DFT results

With DFT-r2SCAN, we obtain for K₆H₂ClF₃ [C2/m] a ΔEf of -1.91 eV per atom.

With DFT-r2SCAN, we obtain for Ba₂Ca₃Al₅Si₅ [P-6m2] a ΔEf of -0.46 eV per atom.